We ran SG4 on tetragonal LaPt₅Al₂ intermetallic (space group I4/mmm) (remark: without LO-TO splitting) and found that its top zone-centre optical mode is 349 cm⁻¹.
When trigonal Al₂BPAs₂ (space group P3m1) is calculated with DFT-LDA, the cell volume per atom is 19 Å³/atom.